Computed values

- Hf₂Rh₃In₂ (R3̄m): r2SCAN cell volume per atom 18.6 Å³/atom